According to PBEsol on HSE06 geometries, the Zn–Sn complex (Zn_Ga–Sn_In) in ZnGaInO₄ in P2/m, #10 (Ga and Zn ordered in rows, charge +1, spin 1/2, on the In site with 6 O at a mean 2.19 Å, about Cs symmetry, nucleus: O with 1 Zn at 2.00 Å and 3 In at 2.16 to 2.17 Å, 2.89 Å from the atom with the most spin, mean of 2 alike) (remark: not a gapped ground state in this method) has an a_iso(¹⁷O) of -5.52 MHz, a uniaxial hyperfine constant b of the oxygen-17 nucleus (A∥ = a + 2b) of -8.56 MHz and a N↑ − N↓ in the atom's Voronoi cell of 0.055 electrons.
According to rev-vdW-DF2, the band of the Mo-O stretch of O bonded to Mo (mixed with the bend of NH bonded to Al and Mo; the higher in wavenumber of 2 such; one mode per cell) at the reacting site after the step N-H* + MoO2Cl2 → N-MoO2Cl* + HCl on NH₂/H-terminated AlN(101̄0) (one NH₂ on each surface Al, one H on each surface N) (in-plane cell area of 0.9 nm²) (remark: not checked against measurements; the product may have lower forms) has an out-of-plane IR intensity per cell of 1.3 km/mol.
At the DD-RSH-CAM level, interstitial N in rutile GeO2 in P42/mnm shows a closest nitrogen–oxygen distance, charge state +1 of 1.17 Å, a closest nitrogen–oxygen distance, charge state 0 of 1.27 Å and a closest nitrogen–oxygen distance, charge state -1 of 1.36 Å.
According to ωB97M-V//ωB97X-D3(BJ), the gas-phase dissociative ionization e⁻ + FeI(CO) → Fe(CO) + I⁺ + 2 e⁻ (remark: not checked against measurements; includes a large, rough spin-orbit shift; a ground state's spin is unsure) has a thermochemical threshold at 0 K of 14.06 eV.
According to B2GP-PLYP-D3(BJ)//ωB97X-D3(BJ), the gas-phase dissociation SiH(NMe2)2 → SiH(NMe2) + NMe2 (remark: not checked against measurements) has a bond dissociation energy (BDE) at 0 K of 2.23 eV.
At the HSE06 on r2SCAN geometries level, Sn-doped GaAs (F-43m, 8.1×10²⁰ cm⁻³, 3.7% of Ga sites substituted) (non-SOC calculation, ordered array of neutral impurities, host at its undoped r2SCAN lattice constants) (remark: this method missed its lab check) shows a shift of the absorption onset to higher energy on filling the rigid bands of the undoped host with as many electrons of 0.811 eV, an optical mass m_opt of the unperturbed host bands filled to the same electron concentration of 0.204 m_e and a rigid-band unscreened plasma energy of the pristine host at equal electron density of 2.34 eV.
At the rev-vdW-DF2//r2SCAN+rVV10 level, the reaction C4H12NOSi* + H2 → C4H13NOSi + H* at a full inhibitor layer of bis(dimethylamino)dimethylsilane (bound by SiMe2(NMe2)2 + H* → SiC4H12N* + C2H7N; 1.8 per nm²) on amorphous Al₂O₃ surface bearing 7.2 OH groups per nm² (A = 1.11 nm² per cell) (remark: r2SCAN+rVV10 missed its lab check on layers' densities and losses; an unconfirmed saddle; one patch of a glass that a learned potential made; the slab has a lower form) shows an activation barrier from the adsorbed state of 1.87 eV and a ΔE_TS (vs. separated reactants) of 1.80 eV.
According to transition-state theory on r2SCAN+rVV10, the reaction MoO2Cl2 → MoO2Cl2* (between the inhibitors) at a full inhibitor layer of ethanethiol (bound by EtSH → C2H5S* + ½ H2; 5.9 per nm²), less one molecule per cell, on pristine Mo(110) (1.54 nm² surface unit cell, gas-phase pressure of 10 Pa) (remark: not checked against measurements; from a constrained structure, not a true saddle; the adsorbed precursor is ionized, so this holds only at about one per cell; the top may be a constrained point on the way into the layer; with estimated vibrations) has a log₁₀ of the Arrhenius prefactor for the surface reaction starting from the adsorbed state, in s⁻¹, at 400 °C of 12.2 and a log10 of the forward rate constant from the adsorbed state (s⁻¹) at 400 °C of 11.6.
According to r2SCAN ΔSCF on r2SCAN+rVV10 geometries, a Ga atom (bonded to 3 F, and to O of the surface) of intact adsorbed GaF3 on α-cristobalite SiO₂(101) surface with 4.9 single silanol groups per nm² (adsorption density 0.61 nm⁻²) (remark: not checked against measurements) has a ΔBE(Ga 2p3/2) vs. gas-phase GaF₃ (reference Ga bonded to 3 F) of -2.24 eV, a Ga 2p3/2 binding-energy shift excluding final-state relaxation, relative to Ga coordinated to 3 F in gaseous GaF₃ of -1.23 eV and a Ga 2p3/2 BE shift due to final-state effects, referenced to Ga with 3 bonded F neighbors in GaF₃ vapor of -1.01 eV.
According to PBEsol (partly with r2SCAN force constants) + T-matrix and Boltzmann transport, a W interstitial defect in 4H-SiC (4H phase, neutral defects at a density of 1×10^20 cm^-3, orientationally averaged) (remark: the same calculation in r2SCAN missed its lab check; from a small supercell, whose images affect the defect strongly; the force constants are rough) has a thermal conductivity (lattice part, 200 K) of 136 W/(m·K), a thermal conductivity (lattice part, 400 K) of 77.6 W/(m·K) and a thermal conductivity (lattice part, 600 K) of 58.6 W/(m·K).
According to r2SCAN on HSE06 geometries, the vacancy–Mg complex (V_In–Mg_In) in bixbyite In₂O₃ in Ia3̄, #206 (charge 0, spin 1, on the In site with 6 O at a mean 2.18 Å and the In site with 6 O at a mean 2.19 Å, about C1 symmetry, nucleus: In with 5 O at 2.09 to 2.16 Å, 2.97 Å from the atom with the most spin) (remark: the isotropic part lacks core polarization) has an isotropic part of the ¹¹⁵In hyperfine interaction of -9.92 MHz and an axial component of the ¹¹⁵In hyperfine tensor, (A∥ − a_iso)/2 of 0.74 MHz.
According to r²SCAN, an In atom (bonded to 5 O and 1 H; to 6 O without the defect; 2.02 Å from the defect) at an O vacancy holding two H (charge 0; as two H on metals; the missing O was bonded to 4 In; nearest metals In at 1.9 Å, In at 2.4 Å, In at 2.6 Å, In at 3.5 Å and In at 3.6 Å) in amorphous multicomponent oxide with In, Ga and Zn cations in a mole ratio of 2:1:1 (remark: such values missed their lab check, which had only other elements; a learned potential made the glass; includes a lasting rearrangement of the glass) has a quadrupole coupling constant C_Q of ¹¹⁵In of 128 MHz and a η_Q of 0.34.
According to r²SCAN, a free-standing 1.21 nm thick (110) film of AlNi in Pm3̄m, #221 (6-atomic-layer-thick film) has a g(E_F), electronic density of states per atom at the Fermi level of 0.423 states/(eV atom).
According to LAK ΔSCF on r2SCAN geometries, an O atom (neighbours In at 2.11 Å (which has 5 O), In at 2.14 Å (6 O), In at 2.19 Å (5 O), In at 2.55 Å (5 O); 3.18 Å from the defect) at an O vacancy holding one H (charge +1; as H on metal; the missing O was bonded to 3 In; nearest metals In at 2.0 Å, In at 2.2 Å, In at 2.5 Å, Ga at 3.4 Å and In at 3.4 Å) in indium gallium oxide (amorphous, 1 In per 1 Ga) (remark: not checked against measurements; a learned potential made the glass; without the cell's charged background, about 0.2 eV higher per unit of positive charge) has an O 1s core-level binding energy shift relative to the O average in the defect-free film of 0.10 eV.
According to transition-state theory on rev-vdW-DF2//r2SCAN+rVV10, the reaction MoCl5 → MoCl4* + Cl* at a full inhibitor layer of butanal (bound by butanal → C4H7O* + ½ H2; 3.8 per nm²), less one molecule per cell, on pristine Ru(0001) (1.57 nm² surface unit cell, gas-phase pressure of 10 Pa) (remark: not checked against measurements; from a constrained structure, not a true saddle; the inhibitors move aside, over an unknown barrier; with estimated vibrations) has an Arrhenius activation energy of the surface reaction starting from the adsorbed state at 400 °C of 0.24 eV, a log10 of the forward rate constant from the adsorbed state (s⁻¹) at 400 °C of 11.4, a log10 of the rate constant of the reverse reaction in s⁻¹ at 400 °C of 11.7 and a log10 of the forward rate per site in s⁻¹ at 400 °C, ignoring the reverse reaction of 4.1.
According to r2SCAN-D4/SMD//B3LYP-D4 with no outer waters, the aqueous conversion of [NbOCl(OH)3(H2O)]⁻ (distorted octahedral, singlet) to [NbOCl(OH)3]⁻ (square pyramidal, singlet) (reaction balanced with liquid water) (remark: not checked against measurements) has a ΔG⦵ at 25 °C of 0.1 kJ/mol.